Calculated properties

compound  symmetry  case  theory  result
Ca<sub>3</sub>La<sub>3</sub>AsP<sub>2</sub>S<sub>3</sub>  Cm  -  r2SCAN meta-GGA  hole mass (harmonic mean over directions) 0.730 m_e; highest zone-centre vibration of the computed cell 265.8 cm⁻¹; energy of mixing from CaLaAsS and CaLaPS in the R3m structure 0.923 meV/atom
Na2BaSrSb2  P-4m2  -  PET-OMAD-S (machine-learned potential)  volume 38.0 Å³ per atom
SrNiGe<sub>3</sub>  Fmm2  -  HSE12s  volume 18.9 Å³ per atom
WCo<sub>3</sub>Al<sub>2</sub>  P4/mmm  -  r2SCAN meta-GGA  volume 11.7 Å³ per atom
SnGe<sub>3</sub>  R3m  -  r2SCAN meta-GGA  volume 25.8 Å³ per atom
Ruddlesden-Popper Ba2ZrO4  I4/mmm  -  B3LYP  computed band gap 4.99 eV
In<sub>2</sub>Ga<sub>2</sub>PAs<sub>3</sub>  R3m  +3% biaxial strain in the (10-10) plane  DFT-LDA  lowest optical phonon at the zone centre (negative if imaginary) 39.16 cm⁻¹
Mo2RuNi  Pmmm  -  MACE-MPA-0 (machine-learned potential)  energy of formation 0.02 eV per atom
K<sub>2</sub>Li<sub>4</sub>PSb  Pmm2  -  optPBE-vdW  elastic Debye temperature 269.6 K
Ti<sub>4</sub>S<sub>7</sub>Te  R3m  -  PET-MAD-S 1.6 (machine-learned potential)  energy of formation -1.43 eV per atom
CaMg<sub>2</sub>Au<sub>3</sub>  P4/mmm  -  HSE12  volume 19.7 Å³ per atom
Sn<sub>2</sub>Ge<sub>3</sub>SeTe<sub>4</sub>  R3m  -  r2SCAN+rVV10  computed band gap 0.46 eV